Simulation summary

When LuVBi2 (space group R-3m, #166) is calculated with r2SCAN+rVV10, the density is 10.22 g/cm³, the energy above competing phases is 160 meV/atom, the cohesive energy is 3.98 eV/atom and the states at Fermi level is 0.61 per eV per atom.

When Ba2Ni3Ir5 (space group P6/mmm, #191) is calculated with r²SCAN, the density is 11.18 g/cm³, the energy above competing phases is 267 meV/atom, the cohesive energy is 5.32 eV/atom and the states at Fermi level is 0.96 per eV per atom.